DFT results

HfAl<sub>3</sub> (space group I4/mmm), free-standing (001) slab, 1.11 nm thick,, D0_22, 5-layer slab with Al termination on both sides, T = 300 K, transport along [010] by RPBE on rescaled r2SCAN geometries (remark: not checked against measurements) -> Sharvin conductance per unit width with E<sub>F</sub> shifted by -0.2 eV 6.52 G₀/nm, Sharvin conductance per unit width with E<sub>F</sub> shifted by -0.1 eV 6.49 G₀/nm, Sharvin conductance per unit width with E<sub>F</sub> shifted by +0.1 eV 6.78 G₀/nm, Sharvin conductance per unit width with E<sub>F</sub> shifted by +0.2 eV 6.50 G₀/nm
IrAl<sub>3</sub> (space group P6<sub>3</sub>/mmc), free-standing (10-10) slab, 0.46 nm thick,, thickness 4 atomic layers, two Al-terminated surfaces, T = 300 K, I ∥ [0001] by PBEsol on rescaled r2SCAN geometries (remark: not checked against measurements; partly reconstructed from the ideal cut) -> Sharvin conductance per unit width with E<sub>F</sub> shifted by -0.2 eV 2.63 G₀/nm, Sharvin conductance per unit width with E<sub>F</sub> shifted by -0.1 eV 3.08 G₀/nm, Sharvin conductance per unit width with E<sub>F</sub> shifted by +0.1 eV 4.32 G₀/nm, Sharvin conductance per unit width with E<sub>F</sub> shifted by +0.2 eV 4.16 G₀/nm
niobium disilicide (space group P6<sub>2</sub>22), free-standing (10-11) slab, 1.13 nm thick,, 29 atomic planes thick, silicon outermost on each side, initially 0.67 Å from the silicon plane beneath, conduction along [1-210] at 300 K by PBEsol + non-self-consistent spin-orbit coupling on rescaled r2SCAN geometries (remark: not checked against measurements; partly reconstructed from the ideal cut) -> ballistic conductance per unit width G/W 2.32 G₀/nm, specific ballistic conductance G<sub>b</sub>/A 0.159 ×10¹⁵ S/m², conductance per unit cross section relative to bulk in the ballistic limit 0.442, conductivity normalised by its bulk value at the same constant τ 0.221
rhenium (space group P6<sub>3</sub>/mmc), free-standing (0001) slab, 0.45 nm thick,, 2-layer slab at 300 K, current in the [1-100] direction by r2SCAN (remark: not checked against measurements) -> ballistic conductance per unit width G/W 8.51 G₀/nm, specific ballistic conductance G<sub>b</sub>/A 1.48 ×10¹⁵ S/m², conductance per unit cross section relative to bulk in the ballistic limit 1.33, conductivity normalised by its bulk value at the same constant τ 1.22
diplatinum silicide (space group I4/mmm), free-standing (112) slab, 0.61 nm thick,, 3-layer slab at 300 K, current in the [1-10] direction by PBEsol on rescaled r2SCAN geometries (remark: not checked against measurements) -> Sharvin conductance per unit width with E<sub>F</sub> shifted by -0.2 eV 2.53 G₀/nm, Sharvin conductance per unit width with E<sub>F</sub> shifted by -0.1 eV 2.43 G₀/nm, Sharvin conductance per unit width with E<sub>F</sub> shifted by +0.1 eV 2.75 G₀/nm, Sharvin conductance per unit width with E<sub>F</sub> shifted by +0.2 eV 3.42 G₀/nm
Co (space group Fm-3m), free-standing 4 nm thick (111) film, 20 atomic layers, 300 K, current along [1-21] by r2SCAN on rescaled PBEsol geometries (remark: not checked against measurements; a lower magnetic state may have been missed) -> ballistic conductance per unit width G/W 56.4 G₀/nm, specific ballistic conductance G<sub>b</sub>/A 1.08 ×10¹⁵ S/m², conductance per unit cross section relative to bulk in the ballistic limit 0.850, conductivity normalised by its bulk value at the same constant τ 0.861, majority-spin fraction of the ballistic conductance 49 %
Al<sub>3</sub>Ru<sub>2</sub> (space group I4/mmm), free-standing (110) slab, 0.44 nm thick,, 2-layer slab at 300 K, current in the [1-1-1] direction by PBEsol on rescaled r2SCAN geometries (remark: not checked against measurements; functionals differ widely on its moments) -> Sharvin conductance per unit width with E<sub>F</sub> shifted by -0.2 eV 5.11 G₀/nm, Sharvin conductance per unit width with E<sub>F</sub> shifted by -0.1 eV 4.44 G₀/nm, Sharvin conductance per unit width with E<sub>F</sub> shifted by +0.1 eV 3.49 G₀/nm, Sharvin conductance per unit width with E<sub>F</sub> shifted by +0.2 eV 3.45 G₀/nm
TiSi2 (space group Fddd), free-standing 3.1 nm thick (111) film, with a the shortest axis and c the longest, 50 atomic layers, both faces Si-terminated and cut 0.28 Å above the next Si layer, 300 K, current along [1-10] by PBEsol on rescaled r2SCAN geometries (remark: not checked against measurements; partly reconstructed from the ideal cut) -> Sharvin conductance per unit width with E<sub>F</sub> shifted by -0.2 eV 20.9 G₀/nm, Sharvin conductance per unit width with E<sub>F</sub> shifted by -0.1 eV 20.1 G₀/nm, Sharvin conductance per unit width with E<sub>F</sub> shifted by +0.1 eV 16.4 G₀/nm, Sharvin conductance per unit width with E<sub>F</sub> shifted by +0.2 eV 13.9 G₀/nm
titanium(III) nitride (space group Fm-3m), free-standing (100) slab, 5.08 nm thick,, 24-layer slab at 300 K, current in the [011] direction by r2SCAN (remark: not checked against measurements) -> Sharvin conductance per unit width with E<sub>F</sub> shifted by -0.2 eV 73.5 G₀/nm, Sharvin conductance per unit width with E<sub>F</sub> shifted by -0.1 eV 76.9 G₀/nm, Sharvin conductance per unit width with E<sub>F</sub> shifted by +0.1 eV 81.9 G₀/nm, Sharvin conductance per unit width with E<sub>F</sub> shifted by +0.2 eV 85.2 G₀/nm
OsAl (space group Pm-3m), free-standing 0.42 nm thick (110) film, 2 atomic layers, 300 K, current along [1-10] by PBEsol + non-self-consistent spin-orbit coupling on rescaled r2SCAN geometries (remark: not checked against measurements) -> Sharvin conductance per unit width with E<sub>F</sub> shifted by -0.2 eV 6.11 G₀/nm, Sharvin conductance per unit width with E<sub>F</sub> shifted by -0.1 eV 5.58 G₀/nm, Sharvin conductance per unit width with E<sub>F</sub> shifted by +0.1 eV 4.82 G₀/nm, Sharvin conductance per unit width with E<sub>F</sub> shifted by +0.2 eV 4.59 G₀/nm